First-principles data

## In2AlGaO6 (#146)
DFT (PBE) results
cell parameter a: 5.290 Å
cell length c: 13.94 Å
volumetric mass density: 6.226 g/cm3
mean distance to the closest neighbouring atom: 1.996 Å
shortest center-to-vertex distance in the In coordination polyhedron: 2.103 Å
maximum first-shell bond length around indium: 2.312 Å

## Ta$_2$HfC$_2$Si (P-3m1), at p = 2.5 GPa
r2SCAN meta-GGA results
cell parameter a: 3.156 Å
cell length c: 9.274 Å
volumetric mass density: 12.30 g/cm3
mean distance to the closest neighbouring atom: 2.284 Å
shortest center-to-vertex distance in the Ta coordination polyhedron: 2.160 Å
maximum first-shell bond length around tantalum: 2.160 Å

## delta-WN (P-6m2)
DFT (PBE) results
cell parameter a: 2.866 Å
cell length c: 2.905 Å
volumetric mass density: 15.89 g/cm3
mean distance to the closest neighbouring atom: 2.202 Å
shortest center-to-vertex distance in the W coordination polyhedron: 2.202 Å
maximum first-shell bond length around tungsten: 2.202 Å
experimental value: a = 2.893, c = 2.826 Å (delta, hexagonal), density 15940 kg/m³ (hexagonal)

## InPd$_2$Ni (F-43m), at p = 6 GPa
DFT (PBEsol) results
cell parameter a: 6.112 Å
volumetric mass density: 11.24 g/cm3
mean distance to the closest neighbouring atom: 2.647 Å
shortest center-to-vertex distance in the Pd coordination polyhedron: 2.647 Å
maximum first-shell bond length around palladium: 2.647 Å
(V − V$_0$)/V$_0$: -3.170 %